DFT results

wurtzite AlN, Sc–B complex (Sc$_{Al}$–B$_{Al}$), global-minimum configuration found for each charge state by r2SCAN meta-GGA (remark: not checked against measurements) -> lowest diagonal component of the elastic dipole tensor in its principal axes, for charge state +1 and a Fermi level at the valence band edge (positive if it swells the crystal) -3.2 eV, median eigenvalue of P$_{ij}$ for q = +1 and E$_F$ = E$_v$ (positive = lattice expansion) 3.9 eV, maximum eigenvalue of the elastic dipole tensor P$_{ij}$ for q = +1 and E$_F$ = E$_{VBM}$ (positive = expansive) 9.3 eV